Simulation summary

Al3InP2As2 (11-20) in R3m, film 4.0 angstroms in thickness
functional: HSE06 hybrid DFT
electron affinity: 3.46 eV

ScRbTe2 (11-20) in P63/mmc, film 4.3 angstroms in thickness
functional: r2SCAN meta-GGA
electron affinity: 2.91 eV

CoLaPoO6 (11-20) in P312, film 10.4 angstroms in thickness
functional: optPBE-vdW
electron affinity: 5.66 eV

Zn3SSeTe in Imm2, (100) surface, 6.0 Å film
functional: DFT (PBEsol)
electron affinity: 3.77 eV